Calculations on interstitial O near the interface of amorphous SiO2 on amorphous InGaZnO4 (1.2 Å into the amorphous InGaZnO4 from interface 1, bonded to 1 In + 1 O at charge +2, bonded to 2 Ga + 1 In at charge -2) with HSE06 hybrid DFT (remark: one site in one model; the defect moves or rebonds away from this site; not converged with the cell's size; this method missed its lab check) yield an effective correlation energy U_eff at charge state -1 of -0.82 eV. Calculations on a near-interface V_Si at SiO2/relaxed Si0.5Ge0.5(001) (in the Si0.5Ge0.5, 8.9 Å away from interface 2, site bonded to 2 germanium and 2 silicon atoms) with r2SCAN meta-GGA (remark: one site in one model; a nearby site is lower; a lower state of another sort isn't counted; not converged with the cell's size; the same calculation in HSE06 missed its lab check) yield an effective correlation energy U_eff at charge state -2 of 0.45 eV.